DFT results

compound  space group  case  theory  remark  result
monoclinic Pd2HfO5  P2/m  -  r²SCAN  -  volume 11.9 Å³/atom
monoclinic BaSrCu2S3  P2_1  -  r²SCAN  -  computed band gap 1.28 eV
rhombohedral VWNi2  R-3m  -  r²SCAN  the magnetic order is undecided  net moment 0.00 μB/atom
ZrIBr  P31m  -  r²SCAN  -  energy of formation -1.17 eV/atom
orthorhombic TiMnSi2  Cmmm  no spin  r²SCAN  -  energy of formation -0.52 eV/atom
tetragonal Na4Cd2Bi2O  I4/mmm  (100) face  r²SCAN+rVV10  -  surface energy 0.55 J/m2
monoclinic Nd2CoMnO6  P2_1/c  transition: Curie  r²SCAN+U fit to orders, Monte Carlo  -  Curie temperature by the fit to orders 212 K
hexagonal MnTiN2  P6_3mc  -  r²SCAN  -  energy of formation -1.22 eV/atom
orthorhombic Fe2Rh2H  Cmce  -  r²SCAN  -  largest atomic moment 3.17 μB; magnetisation 1.67 T; size of the spin polarisation at Fermi level 58 %; lead of parallel spins over the best other order 18 meV per magnetic atom
oP10-CrB4  -  (101) face, no spin  r²SCAN  -  surface energy 2.45 J/m2
Co3ZnGa3  Pmma  -  r²SCAN  -  largest atomic moment 1.01 μB; magnetisation 0.00 T; size of the spin polarisation at Fermi level 0.00 %
Zn3TeS2  P31  -  r²SCAN  -  electronic permittivity by r2SCAN 6.32